Calculated properties

[SevenNet-l3i5 (machine-learned potential)] Mo6Co7 mu phase, +1.6% equibiaxial strain in (0001): energy relative to the unstrained cell = 10.05 meV/atom, mean in-plane stress, positive in tension = 7.709 GPa
[r2SCAN] beta-trisilicon tetranitride, -2.4% equibiaxial strain in (0001): energy relative to the unstrained cell = 22.52 meV/atom, mean in-plane stress, positive in tension = -14.76 GPa
[PBEsol] SnGeTe2 [R-3m], +1% uniaxial strain along [11-20]: energy relative to the unstrained cell = 0.568 meV/atom, uniaxial stress, positive in tension = 0.691 GPa
[vdW-DF-cx] tungsten disulphide [No. 194], +3.6% equibiaxial strain in (0001): energy relative to the unstrained cell = 39.95 meV/atom, mean in-plane stress, positive in tension = 9.480 GPa
[SevenNet-0 (machine-learned potential)] Co3 Ni3 Pt2 [No. 6], +3% strain applied along the [010] axis: energy relative to the unstrained cell = 6.564 meV/atom, uniaxial stress, positive in tension = 5.215 GPa
[rev-vdW-DF2] F2 O1 Sn2 [No. 12], -1.6% equibiaxial strain in (100): energy relative to the unstrained cell = 1.824 meV/atom, mean in-plane stress, positive in tension = -0.707 GPa
[PET-OMat-S (machine-learned potential)] Cu6 Zn1 [No. 166], -1.5% equibiaxial strain in (0001): energy relative to the unstrained cell = 4.252 meV/atom, mean in-plane stress, positive in tension = -3.905 GPa
[PET-OMat-S (machine-learned potential)] Pt3ZnO6 [Cmmm], +1% uniaxial strain along [100]: energy relative to the unstrained cell = 0.893 meV/atom, uniaxial stress, positive in tension = 2.416 GPa